Simulation summary

ordered Al₀.₅Ga₀.₅P₀.₅As₀.₅ (space group I4̄m2, no. 119) by DFT (LDA) (remark: doubtful: the cell and its end members may not have kept one structure) → energy of mixing from Al2PAs and Ga2PAs in the P4/mmm structure 9.237 meV/atom